Computed values

Task: estimate the LDA result for W_Ta in VTaC₂ (R3̄m, No. 166) (on 1 of 7 sublattice sites).
Answer: substitution energy 1.4 eV

Q: What does PBEsol give for Sn_As in Sb₃AsSe₃ (R3m, No. 160) (on 1 of 4 sublattice sites)?
A: The substitution energy is 0.0 eV.

Task: estimate the PBE+D3(BJ) result for O substituting for N (site 1 of 2) in beta-Si3N4 (P63/m) (1 in 16) (remark: doubtful: it includes the strain energy of another functional's geometry).
Answer: substitution energy 1.6 eV

Q: What does PBE give for Al_Hg in a sheet of mercuric sulfate (on 1 of 4 sublattice sites)?
A: The substitution energy is -5.5 eV.

Task: estimate the LAK result for Sb_Si (site 2 of 2) in silicon dioxide (P2₁, No. 4) (on 1 of 12 sublattice sites) (remark: doubtful: it includes the strain energy of another functional's geometry).
Answer: substitution energy 6.1 eV

Q: What does PBE give for Bi_Si (site 1 of 3) in moissanite-6H (silicon carbide) (on 1 of 24 sublattice sites) (remark: doubtful)?
A: The substitution energy is 6.4 eV.

Task: estimate the PET-OMat-S (machine-learned potential) result for Pb_Al (site 2 of 3) in GaAl₃O₆ (R3, No. 146) (on 1 of 12 sublattice sites).
Answer: substitution energy 8.0 eV

Q: What does PET-OMAD-S (machine-learned potential) give for Ga_Si (10-fold site) in TiTaSi₄ (F222, No. 22) (on 1 of 24 sublattice sites)?
A: The substitution energy is 0.5 eV.

Task: estimate the LDA result for O_N in ScAlN₂ (R3̄m, No. 166) (on 1 of 14 sublattice sites) (remark: doubtful: it includes the strain energy of another functional's geometry).
Answer: substitution energy -2.5 eV

Q: What does r2SCAN give for Al_Hg in Cd₂HgZnSe₄ (P1, No. 1) (on 1 of 4 sublattice sites) (remark: doubtful: it includes the strain energy of another functional's geometry)?
A: The substitution energy is -0.8 eV.

Q: What does PET-OMat-S (machine-learned potential) give for Fe_Co in hcp cobalt (on 1 of 36 sublattice sites)?
A: The substitution energy is 0.1 eV.

Task: estimate the PBE+D3 result for Zn_Al (site 1 of 3) in LiCu₃Al₄O₈ (C2, No. 5) (on 1 of 8 sublattice sites) (remark: doubtful: it includes the strain energy of another functional's geometry).
Answer: substitution energy 3.9 eV